1. MnRb2Te2 [#72], at 300 K: r2SCAN+rVV10 lattice thermal conductivity 0.85 W/(m K), isotopically pure lattice thermal conductivity 0.86 W/(m K), lattice thermal conductivity in 100 nm grains 0.68 W/(m K), lattice thermal diffusivity 0.81 mm²/s, isochoric heat capacity 1.05 MJ/(m³ K), heat capacity weighted anharmonic linewidth percent of frequency 2.8
2. SnCdAg2Te3S [#8]: r2SCAN+rVV10 volume 30.7 Å³/atom